{"compound": "TaSn2", "space_group": "I4/mcm", "system": "Ga substituting for Sn, 1 in 16", "method": "r2SCAN+SOC", "density of states within about 0.4 eV of the Fermi level [states/eV per atom]": 0.454}
{"compound": "IrZr2P", "space_group": "P21/m", "system": "(001) surface, d_slab = 7.1 Å", "method": "DFT-PBEsol", "calculated band gap [eV]": 0.0}
{"compound": "BaSrPt2In4", "space_group": "P-1", "method": "DFT-r2SCAN", "remark": "doubtful: it includes the strain energy of another functional's geometry", "energy of mixing from BaPtIn2 and SrPtIn2 in the Cmcm structure [meV/atom]": 6.023}
{"compound": "W2Ta3Hf3C8", "space_group": "P2/m", "method": "MACE-MPA-0 (machine-learned potential)", "volume [Å³/atom]": 11}
{"compound": "Pd2MgSr", "space_group": "R-3m", "system": "(11-20) surface, d_slab = 13.5 Å", "method": "BEEF-vdW", "remark": "doubtful: it includes the strain energy of another functional's geometry", "surface energy [J/m2]": 0.8}
{"compound": "ordered InP0.6Sb0.4", "space_group": "C2", "system": "(100) surface, d_slab = 19.4 Å", "method": "HISS+SOC", "calculated smallest direct gap [eV]": 1.451}
{"compound": "Co3Ni2Si5", "space_group": "P4/mmm", "method": "PET-OMat-S (machine-learned potential)", "lowest optical phonon at the zone centre (negative if imaginary) [cm⁻¹]": 65.70}
{"compound": "AuAgCs2Cl5F", "space_group": "Fmm2", "method": "OFR2", "hole mass (harmonic mean over directions) [m_e]": 0.699}